Compound & Symmetry & System & Method & 50% thermal conductivity accumulation frequency at 100 nm grain size [cm^-1] & 90% thermal conductivity accumulation frequency at 100 nm grain size [cm^-1] \\
\hline
low-temperature CrI3 & - & at a temperature of 300 K & r2SCAN+U+rVV10 & 40 & 88 \\
Sr2BiFeO6 & P2_1/c & at a temperature of 300 K & r2SCAN+U & 64 & 276 \\
CaTaSbO6 & P-31c & at a temperature of 300 K & r²SCAN & 79 & 213 \\
Ba2SrBi2 & Cmc2_1 & at a temperature of 600 K & r2SCAN+rVV10 & 21 & 59 \\